First-principles data

DFT (PBEsol) run on BaZn2As2 (space group #164), biaxially strained by -1% in the (0001) plane finished: median optical transition energy E_med = 2.903 eV, strain-induced change in total energy = 2.026 meV atom⁻¹, mean in-plane stress (negative in compression) = -1.270 GPa
MS2 run on MgCuP (space group #129) finished: CBM effective mass = 0.47 m0
r2SCAN meta-GGA run on NbVN (space group P4/nmm) finished: average volume per atom = 11.6 Å3/atom
PET-OMat-S (machine-learned potential) run on Ta5MoSi2 (space group P-4m2) finished: elastic stiffness constant C44 = 89.51 GPa, Voigt-Reuss-Hill Poisson ratio ν_VRH = 0.295, longitudinal wave speed c_L in a polycrystal = 4.947 km/s, transverse wave speed c_T in a polycrystalline solid = 2.667 km/s, θ_D^el = 348.2 K
r2SCAN+rVV10 run on MoReTe4 (space group #187), under an applied pressure of 6 GPa finished: D(E) averaged from about 0.2 eV below to about 0.2 eV above E_F = 0.568 states/eV per atom
DFT (PBEsol) run on Fe2Ni (space group P-3m1), -3% biaxial strain in the (11-20) plane finished: a = 3.890 Å, cell parameter along the c axis = 2.344 Å, ρ_calc = 9.003 g/cm^3, average distance from each atom to its closest neighbor = 2.326 Å, distance from iron to the closest atom in its first coordination shell = 2.317 Å, maximum first-shell bond length around iron = 2.450 Å
MACE-MPA-0 (machine-learned potential) run on Hg3Zn3SSe5 (space group #156), biaxially strained by +1.2% in the (0001) plane finished: average volume per atom = 27.0 Å3/atom
DFT (PBEsol) run on InCuAl2O4 (space group #187), -2.25% [11-20] uniaxial strain (remark: without LO-TO splitting) finished: highest-frequency Γ mode without LO–TO splitting = 791 cm-1
MS2 run on KMg4Bi3 (space group #166) finished: average volume per atom = 32.2 Å3/atom
SevenNet-l3i5 (machine-learned potential) run on γ′-TiCo3 finished: shear modulus (VRH average) = 41.28 GPa, VRH Young's modulus = 112.9 GPa, elastic stiffness constant C11 = 163.7 GPa, elastic stiffness constant C12 = 130.2 GPa, elastic stiffness constant C44 = 74.41 GPa, Voigt-Reuss-Hill Poisson ratio ν_VRH = 0.367
r2SCAN+D3(BJ) run on CH4N2O (space group P21212), at 0.5 GPa (remark: doubtful) finished: CBM effective mass = 1.91 m0
DFT (PBEsol) run on Hf2Al (space group #139) finished: lowest optical phonon frequency at Γ (imaginary shown as negative) = 127.9 cm-1